First-principles data

## wurtzite ZnO (space group P63mc), Ag dopant on a Zn site adjacent to an O vacancy (Ag_Zn–V_O), charge +1, atom: Ag with 3 O at 2.28 Å, part of the defect
PBEsol ΔSCF on r²SCAN geometries results
remark: such values missed their lab check, which had only other elements
Ag 3d binding energy minus that of silver substituting for zinc in charge state -1: 1.73 eV